DFT results

When Y2Pd4ZnGe3 (space group P-4m2) is calculated with r2SCAN, the electric field gradient Vzz at Y is 2.40 ×10²¹ V/m², the Y quadrupolar asymmetry parameter ηQ is 0.66, the electric field gradient Vzz at Zn is -1.09 ×10²¹ V/m², the Zn quadrupolar asymmetry parameter ηQ is 0.00, the magnitude of CQ(Zn) is 3.21 MHz and the highest Zn NQR frequency is 0.964 MHz.
We ran r2SCAN on CaSbF6 (space group R-3) and found that its V/N is 18 Å³/atom.